First-principles data

According to PET-OMat-S (machine-learned potential), a Cu substitutional on Cr in Cr2B (dichromium boride) (I4/mcm, tetragonal) (1 in every 16 substituted) has a ΔE_sub of 1.71 eV.

According to PET-OMat-S (machine-learned potential), the (100) facet of MgZn2Se2Te (Imm2, orthorhombic) (slab thickness = 4.1 Å) has a surface energy σ of 0.21 J m⁻².

At the HSE12 level, the (110) facet of Zr5In3 (Fmmm, orthorhombic) (slab thickness = 12.7 Å) shows a calculated bandgap of 0.00 eV.

At the v2-sregTM level, W substituting for Nb in 2H-NbSe2 (P63/mmc) (1 in 8) shows a density of states within about 0.4 eV of the Fermi energy of 0.645 states/eV per atom.

At the BEEF-vdW level, the (10-10) surface of BaTiBi3 (P63/mmc) (13.0 Å film) shows an E_vac − EF of 3.83 eV.

According to r²SCAN+D3(BJ)-ATM, an Y substitutional on Hf in Hf2CSn (R-3m, rhombohedral) (1 in every 14 substituted) (remark: doubtful: it includes the strain energy of another functional's geometry) has a ΔE_sub of -0.05 eV.

According to HSE06, the (110) facet of Ca2Ti2SnO8 (C2/m, monoclinic) (slab thickness = 15.8 Å) has an ionisation energy of 7.18 eV.

According to HISS, a sheet of PdF4 (palladium(IV) fluoride) (Cmce, orthorhombic) (2-layer) (remark: doubtful) has a calculated bandgap of 1.79 eV.